{"formula": "a-InGaZnO4 (cooled at 270 K/ps) with interstitial O", "case": "at a site where it rests at charge 0 as a peroxide ion, with O bonded to Ga at 1.95 Å, Zn at 2.02 Å, and O bonded to Zn at 1.95 Å, In at 2.15 Å", "xc": "DD-PBE0", "remark": "a learned potential made the glass; not checked against measurements, and a related check on crystals missed; a single hole may be bound too weakly; one site in one model", "effective U parameter (correlation energy) [eV]": -0.75}